We ran r2SCAN meta-GGA on a P dopant on an O site (P_O) in C-type Y2O3 and found that its QTAIM charge of the P atom with the defect in the +7 charge state is 3.87 e. We ran r2SCAN+rVV10 on a P dopant on a Pb site (P_Pb) in rock-salt PbSe (Fm-3m) and found that its QTAIM charge of the P atom with the defect in the +1 charge state is 0.44 e. We ran r2SCAN meta-GGA on a P dopant on a Zn site (P_Zn) in cubic ZnS and found that its QTAIM charge of the P atom with the defect in the +3 charge state is 1.40 e, its QTAIM charge of the P atom with the defect in the +1 charge state is 0.77 e, its QTAIM charge of the P atom with the defect in the 0 charge state is 0.50 e, its QTAIM charge of the P atom with the defect in the -1 charge state is 0.20 e and its QTAIM charge of the P atom with the defect in the -2 charge state is -0.14 e. When a P interstitial defect (P_i) in monoclinic BiSbTe3 (P2/m) (ordered alloy) is calculated with r2SCAN+rVV10, the QTAIM charge of the P atom with the defect in the +3 charge state is -0.06 e and the QTAIM charge of the P atom with the defect in the -1 charge state is -0.52 e. When P on O's site in Dy2O3 (Ia-3) is calculated with r2SCAN meta-GGA, the QTAIM charge of the P atom with the defect in the +7 charge state is 3.86 e. We ran r2SCAN meta-GGA on a P interstitial defect (P_i) in cubic MgZn7Se8 (F-43m) (ordered alloy) (remark: the guest may have taken a host atom's site) and found that its QTAIM charge of the P atom with the defect in the +3 charge state is 0.38 e. We ran r2SCAN meta-GGA on P on Mg's site in MgZnO2 (Pmc21) (an ordered alloy) and found that its QTAIM charge of the P atom with the defect in the +3 charge state is 3.87 e and its QTAIM charge of the P atom with the defect in the +1 charge state is 2.31 e.